Simulation summary

crystal, system, method, result
AlGaSeS, "isolated sheet, 2L, parallel, top-layer Se over bottom-layer S", HSE06+D3, calculated smallest valence-to-conduction band gap at the same k-point 2.941 eV; bilayer binding energy 0.138 J m-2
SiS2 (silicon disulfide), "isolated sheet, untwisted bilayer, S over a subsurface S site of the other layer", HSE12s, calculated smallest valence-to-conduction band gap at the same k-point 2.927 eV
Ge2SeTe, isolated sheet, HSE, calculated smallest valence-to-conduction band gap at the same k-point 1.662 eV
NbS2H, "isolated sheet, bilayer, one layer rotated by 180°, S directly above S", rev-vdW-DF2, calculated smallest valence-to-conduction band gap at the same k-point 2.425 eV
PbAt2, "isolated sheet, 2L, parallel, top-layer At over bottom-layer Pb", HSE, calculated smallest valence-to-conduction band gap at the same k-point 2.558 eV